Computed values

SnTe3 in P4/nmm was studied in r2SCAN meta-GGA, where its total magnetic moment per atom equals 0.00 μ_B/atom.
BeCu₂GeSe₄ in I4̄2m was studied in r²SCAN+rVV10, where its total magnetic moment per atom equals 0.00 μ_B/atom.
Within r2SCAN meta-GGA, Ba₃IrO₆ in C2/m is found to have a total magnetic moment per atom of 0.00 μ_B/atom.
AsCaRb in P4/nmm was studied in r²SCAN+rVV10, where its total magnetic moment per atom equals 0.00 μ_B/atom.
Within r2SCAN meta-GGA, Mo₂N₄Sc in P6₃/mmc is found to have a total magnetic moment per atom of 0.00 μ_B/atom.
Within r²SCAN+rVV10, HgIn₄MgSe₈ in R3m is found to have a total magnetic moment per atom of 0.00 μ_B/atom.
Within HSEsol, Al₄C₄Zr in P3̄m1 is found to have a total magnetic moment per atom of 0.00 μ_B/atom.
CsNd2CuSe4 in C2/m was studied in HSE06 hybrid DFT (remark: 4f moments left out), where its total magnetic moment per atom equals 0.00 μ_B/atom.
Within r2SCAN meta-GGA, Bi₂C₆Zr₇ in P3̄m1 is found to have a total magnetic moment per atom of 0.00 μ_B/atom.
Gd8Cr7O24 in P-1 was studied in r2SCAN meta-GGA (remark: the magnetic order is undecided), where its total magnetic moment per atom equals 0.72 μ_B/atom.
Cu₂₄Dy₄Na₃O₃₂Pd in Cm was studied in r²SCAN+U (remark: 4f moments left out), where its total magnetic moment per atom equals 0.02 μ_B/atom.
Ge₁₆Hf₁₅Mo in Cm was studied in r2SCAN meta-GGA (remark: the magnetic order is undecided), where its total magnetic moment per atom equals 0.01 μ_B/atom.